Calculated properties

## thermal Ir ALD on Ir(211) using CpIr(CO)2 followed by O₂, doses: 10 Pa for 2 s then 100 Pa for 10 s, with 5 s purges
a mean-field microkinetic model on optB88-vdW//rev-vdW-DF2 (worse than guessing on published processes) results
remark: this model missed its lab check; every site acts as a step edge in the model; the precursor already loosens a ligand as it lands; the model has no sink for the precursor's carbon, so any that stays limits growth; no growth of Ir, with solid IrO2 favoured; that may be false, as this functional puts deposition too far uphill
net growth per cycle of iridium at a deposition temperature of 200 °C: 0.00 atoms/nm²